DFT results

[DFT (PBEsol)] VTaN2 (P-6m2, no. 187), (11-20) facet, 7.1 Å thick layer: total magnetic moment per atom = 0.18 Bohr magnetons per atom
[DFT (PBE)] Heusler TiCo2Sn (Fm-3m), (110) surface, 6.4 Å film: total magnetic moment per atom = 0.04 Bohr magnetons per atom
[DFT (PBEsol)] NiCoFe2 (Pmma, no. 51): total magnetic moment per atom = 1.75 Bohr magnetons per atom
[r2SCAN meta-GGA] TaVS4 (Cmmm, no. 65): total magnetic moment per atom = 0.27 Bohr magnetons per atom
[DFT (PBE)] Ir3Ni (Pm-3m, no. 221): total magnetic moment per atom = 0.30 Bohr magnetons per atom
[HSE06 hybrid DFT] WTiCN (P3m1, no. 156): total magnetic moment per atom = 0.25 Bohr magnetons per atom
[DFT (PBEsol)] SnMn3 (P63/mmc, no. 194), (0001) facet, 8.5 Å thick layer: total magnetic moment per atom = 1.62 Bohr magnetons per atom
[AM05] WMo2Si6, (001) film, about 10 Å thick ({100} on the underlying tetragonal axes), with Ti for the outermost Mo: total magnetic moment per atom = 0.04 Bohr magnetons per atom
[DFT (PBEsol)] PdCo (P-6m2, no. 187), (11-20) facet, 5.3 Å thick layer: total magnetic moment per atom = 1.15 Bohr magnetons per atom
[DFT (PBE)] alpha-cobalt, (0001) facet, 18.1 Å thick layer: total magnetic moment per atom = 1.60 Bohr magnetons per atom
[vdW-DF-C09] hcp nickel: total magnetic moment per atom = 0.61 Bohr magnetons per atom [experiment: Ni (Fm-3m): saturation moment per atom 0.616 μB (near 0 K)]
[DFT (PBEsol)] NiMg3O4 (Pm-3m, no. 221) (remark: not the ground state; doubtful): total magnetic moment per atom = 0.05 Bohr magnetons per atom
[LDA (VWN)] manganese monosulfide (MnS) (Fm-3m, no. 225), (001) facet, 7.4 Å thick layer (remark: not the ground state): total magnetic moment per atom = 2.22 Bohr magnetons per atom
[DFT (PBE)] Mn2BaP2, (101)-oriented film, with a thickness of about 11 Å: total magnetic moment per atom = 0.75 Bohr magnetons per atom
[DFT (PBE)] bcc iron (Im-3m, no. 229), (111) facet, 7.4 Å thick layer: total magnetic moment per atom = 2.53 Bohr magnetons per atom
[RPBE] NbVO4 (I-4m2, no. 119), (100) facet, 7.7 Å thick layer: total magnetic moment per atom = 0.33 Bohr magnetons per atom